{"formula": "Ag2Tl2Rb3CsTe4", "sg": "Pm", "case": "on the lattice of CsRb3Tl2In2Te4", "xc": "DFT-HSE06", "lowest zone-center optical phonon frequency (negative if imaginary) [cm^-1]": 14.46}
{"formula": "AuSrSb", "sg": "P-6m2", "xc": "SevenNet-l3i5 (machine-learned potential)", "Voigt–Reuss–Hill shear modulus [GPa]": 14.71, "Hill-averaged Young's modulus [GPa]": 39.07, "elastic modulus C11 [GPa]": 87.00, "elastic modulus C12 [GPa]": 51.23, "elastic modulus C13 [GPa]": 16.38, "elastic modulus C33 [GPa]": 41.30}
{"formula": "Ag2BaSiS2Te2", "sg": "C2", "xc": "SevenNet-l3i5 (machine-learned potential)", "lowest zone-center optical phonon frequency (negative if imaginary) [cm^-1]": -26.81}
{"formula": "GaMgY", "sg": "P63mc", "case": "at 4 GPa", "xc": "DFT-r2SCAN", "average DOS within approximately ±0.2 eV of the Fermi level [states/eV per atom]": 0.317}